r2SCAN run on Pr4NS3Cl3 (space group P63mc) finished: electron density-of-states effective mass = 7.0 mₑ, effective density of states in the conduction band at 300 K = 4.6e+20 cm⁻³, energy separation to the next conduction band = 0.00 eV, hole effective mass mp* = 1.7 mₑ, mdh* = 4.8 mₑ, valence band effective density of states Nv at 300 K = 2.6e+20 cm⁻³
r2SCAN run on orthorhombic magnesium technetium oxide Mg2TcO4 (space group Imm2) finished: electron density-of-states effective mass = 5.6 mₑ, effective density of states in the conduction band at 300 K = 3.3e+20 cm⁻³, separation between the lowest conduction band and the next one of the same spin = 0.03 eV, hole effective mass mp* = 4.2 mₑ, mdh* = 4.8 mₑ, valence band effective density of states Nv at 300 K = 2.7e+20 cm⁻³
r2SCAN run on K3V5S10 (space group P1) finished: electron density-of-states effective mass = 3.7 mₑ, effective density of states in the conduction band at 300 K = 1.8e+20 cm⁻³, separation between the lowest conduction band and the next one of the same spin = 0.10 eV, spin splitting between the conduction band edges = 0.70 eV, hole effective mass mp* = 4.4 mₑ, mdh* = 5.0 mₑ
r2SCAN+rVV10 run on triclinic C17H20F2N4O3S (space group P1) finished: electron density-of-states effective mass = 5.3 mₑ, effective density of states in the conduction band at 300 K = 3.1e+20 cm⁻³, energy separation to the next conduction band = 0.21 eV, hole effective mass mp* = 9.8 mₑ, mdh* = 8.0 mₑ, valence band effective density of states Nv at 300 K = 5.7e+20 cm⁻³
r2SCAN run on K2AgRhF6 (space group Fm-3m) finished: electron density-of-states effective mass = 2.1 mₑ, effective density of states in the conduction band at 300 K = 7.7e+19 cm⁻³, energy separation to the next conduction band = 1.05 eV, hole effective mass mp* = 15 mₑ, mdh* = 30 mₑ, valence band effective density of states Nv at 300 K = 4.2e+21 cm⁻³
r2SCAN run on CaF2 (space group Pnma) finished: electron density-of-states effective mass = 0.64 mₑ, effective density of states in the conduction band at 300 K = 1.3e+19 cm⁻³, energy separation to the next conduction band = 0.04 eV, hole effective mass mp* = 4.9 mₑ, mdh* = 6.2 mₑ, valence band effective density of states Nv at 300 K = 3.8e+20 cm⁻³
r2SCAN+U+rVV10 run on K3AgCo2Cl8 (space group P-3m1) finished: electron density-of-states effective mass = 5.4 mₑ, effective density of states in the conduction band at 300 K = 3.2e+20 cm⁻³, separation between the lowest conduction band and the next one of the same spin = 0.09 eV, hole effective mass mp* = 3.0 mₑ, mdh* = 5.3 mₑ, valence band effective density of states Nv at 300 K = 3e+20 cm⁻³
r2SCAN+rVV10 run on C13H15N3O2 (space group P-1) finished: electron density-of-states effective mass = 13 mₑ, effective density of states in the conduction band at 300 K = 1.2e+21 cm⁻³, energy separation to the next conduction band = 0.04 eV, hole effective mass mp* = 6.1 mₑ, mdh* = 5.7 mₑ, valence band effective density of states Nv at 300 K = 3.4e+20 cm⁻³
r2SCAN run on rhombohedral lithium yttrium tin sulfide Li3Y3SnS8 (space group R-3m) finished: electron density-of-states effective mass = 0.36 mₑ, effective density of states in the conduction band at 300 K = 5.4e+18 cm⁻³, energy separation to the next conduction band = 1.58 eV, hole effective mass mp* = 1.1 mₑ, mdh* = 3.4 mₑ, valence band effective density of states Nv at 300 K = 1.6e+20 cm⁻³
r2SCAN+rVV10 run on CH6GeI3N3 (space group P21/c) finished: electron density-of-states effective mass = 1.8 mₑ, effective density of states in the conduction band at 300 K = 6e+19 cm⁻³, energy separation to the next conduction band = 0.00 eV, hole effective mass mp* = 2.3 mₑ, mdh* = 3.4 mₑ, valence band effective density of states Nv at 300 K = 1.5e+20 cm⁻³
r2SCAN+rVV10 run on tetragonal K2HgGeSe4 (space group I-42m) finished: electron density-of-states effective mass = 0.43 mₑ, effective density of states in the conduction band at 300 K = 7.2e+18 cm⁻³, energy separation to the next conduction band = 1.93 eV, hole effective mass mp* = 1.4 mₑ, mdh* = 7.0 mₑ, valence band effective density of states Nv at 300 K = 4.6e+20 cm⁻³
r2SCAN+rVV10 run on triclinic cesium copper hafnium telluride Cs3CuHf2Te10 (space group P-1) finished: electron density-of-states effective mass = 4.3 mₑ, effective density of states in the conduction band at 300 K = 2.2e+20 cm⁻³, energy separation to the next conduction band = 0.00 eV, hole effective mass mp* = 3.4 mₑ, mdh* = 3.9 mₑ, valence band effective density of states Nv at 300 K = 1.9e+20 cm⁻³
r2SCAN run on TlVO2F2 (space group P21/m) finished: electron density-of-states effective mass = 7.7 mₑ, effective density of states in the conduction band at 300 K = 5.4e+20 cm⁻³, energy separation to the next conduction band = 0.02 eV, hole effective mass mp* = 1.6 mₑ, mdh* = 3.8 mₑ, valence band effective density of states Nv at 300 K = 1.8e+20 cm⁻³
r2SCAN+rVV10 run on triclinic sodium cerium copper chloride Na2CeCuCl8 (space group P-1) finished: electron density-of-states effective mass = 37 mₑ, effective density of states in the conduction band at 300 K = 5.7e+21 cm⁻³, separation between the lowest conduction band and the next one of the same spin = 0.01 eV, hole effective mass mp* = 15 mₑ, mdh* = 9.6 mₑ, valence band effective density of states Nv at 300 K = 7.5e+20 cm⁻³
r2SCAN+rVV10 run on demicheleite-(Cl) (BiSCl) finished: electron density-of-states effective mass = 1.1 mₑ, effective density of states in the conduction band at 300 K = 2.9e+19 cm⁻³, energy separation to the next conduction band = 0.39 eV, hole effective mass mp* = 0.94 mₑ, mdh* = 1.5 mₑ, valence band effective density of states Nv at 300 K = 4.8e+19 cm⁻³
r2SCAN+rVV10 run on trigonal thallium cadmium neptunium chloride TlCdNpCl6 (space group P-31c) finished: electron density-of-states effective mass = 18 mₑ, effective density of states in the conduction band at 300 K = 1.9e+21 cm⁻³, separation between the lowest conduction band and the next one of the same spin = 0.00 eV, spin splitting between the conduction band edges = 0.34 eV, mdh* = 18 mₑ, valence band effective density of states Nv at 300 K = 1.9e+21 cm⁻³
r2SCAN run on tetragonal rubidium sodium cadmium fluoride RbNa2Cd2F7 (space group I4/mmm) finished: electron density-of-states effective mass = 0.50 mₑ, effective density of states in the conduction band at 300 K = 9e+18 cm⁻³, energy separation to the next conduction band = 1.66 eV, hole effective mass mp* = 1.1 mₑ, mdh* = 3.5 mₑ, valence band effective density of states Nv at 300 K = 1.6e+20 cm⁻³
r2SCAN+rVV10 run on tetragonal CsRb2AsS4 (space group I-42m) finished: electron density-of-states effective mass = 0.94 mₑ, effective density of states in the conduction band at 300 K = 2.3e+19 cm⁻³, energy separation to the next conduction band = 2.02 eV, hole effective mass mp* = 3.2 mₑ, mdh* = 7.0 mₑ, valence band effective density of states Nv at 300 K = 4.7e+20 cm⁻³
r2SCAN run on orthorhombic sodium aluminum hydride NaAlH3 (space group Imm2) finished: electron density-of-states effective mass = 1.3 mₑ, effective density of states in the conduction band at 300 K = 3.6e+19 cm⁻³, energy separation to the next conduction band = 0.76 eV, hole effective mass mp* = 0.98 mₑ, mdh* = 4.0 mₑ, valence band effective density of states Nv at 300 K = 2e+20 cm⁻³
r2SCAN run on monoclinic silver bismuth fluoride AgBi2F8 (space group C2/m) finished: electron density-of-states effective mass = 20 mₑ, effective density of states in the conduction band at 300 K = 2.3e+21 cm⁻³, separation between the lowest conduction band and the next one of the same spin = 3.67 eV, hole effective mass mp* = 3.9 mₑ, mdh* = 7.3 mₑ, valence band effective density of states Nv at 300 K = 5e+20 cm⁻³
r2SCAN run on Ag3Cd2PuO6 (space group C2/m) finished: electron density-of-states effective mass = 19 mₑ, effective density of states in the conduction band at 300 K = 2.1e+21 cm⁻³, separation between the lowest conduction band and the next one of the same spin = 0.34 eV, hole effective mass mp* = 1.8 mₑ, mdh* = 2.1 mₑ, valence band effective density of states Nv at 300 K = 7.8e+19 cm⁻³
r2SCAN run on monoclinic BaB4O6F2 (space group Cc) finished: electron density-of-states effective mass = 0.72 mₑ, effective density of states in the conduction band at 300 K = 1.5e+19 cm⁻³, energy separation to the next conduction band = 1.17 eV, hole effective mass mp* = 23 mₑ, mdh* = 17 mₑ, valence band effective density of states Nv at 300 K = 1.8e+21 cm⁻³
r2SCAN run on monoclinic lithium magnesium beryllium hydride LiMgBeH5 (space group C2/c) finished: electron density-of-states effective mass = 0.54 mₑ, effective density of states in the conduction band at 300 K = 1e+19 cm⁻³, energy separation to the next conduction band = 0.94 eV, hole effective mass mp* = 1.2 mₑ, mdh* = 2.0 mₑ, valence band effective density of states Nv at 300 K = 7.2e+19 cm⁻³
r2SCAN+rVV10 run on RbIn2TaBr8 (space group P2/m) finished: electron density-of-states effective mass = 2.9 mₑ, effective density of states in the conduction band at 300 K = 1.2e+20 cm⁻³, energy separation to the next conduction band = 0.07 eV, hole effective mass mp* = 0.50 mₑ, mdh* = 1.2 mₑ, valence band effective density of states Nv at 300 K = 3.1e+19 cm⁻³
r2SCAN+rVV10 run on triclinic C9H6Br2Cl2N4O2 (space group P-1) finished: electron density-of-states effective mass = 3.6 mₑ, effective density of states in the conduction band at 300 K = 1.7e+20 cm⁻³, energy separation to the next conduction band = 0.13 eV, hole effective mass mp* = 3.8 mₑ, mdh* = 3.7 mₑ, valence band effective density of states Nv at 300 K = 1.8e+20 cm⁻³
r2SCAN run on green phase BaTm2CuO5 finished: electron density-of-states effective mass = 12 mₑ, effective density of states in the conduction band at 300 K = 1e+21 cm⁻³, separation between the lowest conduction band and the next one of the same spin = 0.00 eV, hole effective mass mp* = 15 mₑ, mdh* = 13 mₑ, valence band effective density of states Nv at 300 K = 1.2e+21 cm⁻³
r2SCAN+U run on trigonal strontium iron rhodium oxide Sr3Fe2RhO9 (space group P-3m1) finished: electron density-of-states effective mass = 3.8 mₑ, effective density of states in the conduction band at 300 K = 1.8e+20 cm⁻³, separation between the lowest conduction band and the next one of the same spin = 0.11 eV, hole effective mass mp* = 1.6 mₑ, mdh* = 4.1 mₑ, valence band effective density of states Nv at 300 K = 2.1e+20 cm⁻³
r2SCAN run on orthorhombic KBrO2F2 (space group Cmcm) finished: electron density-of-states effective mass = 20 mₑ, effective density of states in the conduction band at 300 K = 2.3e+21 cm⁻³, energy separation to the next conduction band = 0.00 eV, hole effective mass mp* = 5.0 mₑ, mdh* = 10 mₑ, valence band effective density of states Nv at 300 K = 8.1e+20 cm⁻³
r2SCAN+rVV10 run on triclinic C15H13NO5 (space group P1) finished: electron density-of-states effective mass = 11 mₑ, effective density of states in the conduction band at 300 K = 9.7e+20 cm⁻³, energy separation to the next conduction band = 0.09 eV, hole effective mass mp* = 22 mₑ, mdh* = 11 mₑ, valence band effective density of states Nv at 300 K = 8.9e+20 cm⁻³
r2SCAN run on trigonal rubidium magnesium nickel hydride Rb2MgNiH6 (space group P-3m1) finished: electron density-of-states effective mass = 5.0 mₑ, effective density of states in the conduction band at 300 K = 2.8e+20 cm⁻³, separation between the lowest conduction band and the next one of the same spin = 0.22 eV, hole effective mass mp* = 2.8 mₑ, mdh* = 4.4 mₑ, valence band effective density of states Nv at 300 K = 2.3e+20 cm⁻³
r2SCAN run on orthorhombic magnesium aluminum tantalum nitride Mg2AlTaN4 (space group Pmn2_1) finished: electron density-of-states effective mass = 1.6 mₑ, effective density of states in the conduction band at 300 K = 5.1e+19 cm⁻³, energy separation to the next conduction band = 0.08 eV, hole effective mass mp* = 1.7 mₑ, mdh* = 2.7 mₑ, valence band effective density of states Nv at 300 K = 1.1e+20 cm⁻³
r2SCAN+rVV10 run on monoclinic rubidium lanthanum praseodymium telluride Rb3La2PrTe6 (space group C2/m) finished: electron density-of-states effective mass = 1.4 mₑ, effective density of states in the conduction band at 300 K = 4.2e+19 cm⁻³, energy separation to the next conduction band = 0.17 eV, hole effective mass mp* = 0.72 mₑ, mdh* = 1.4 mₑ, valence band effective density of states Nv at 300 K = 3.9e+19 cm⁻³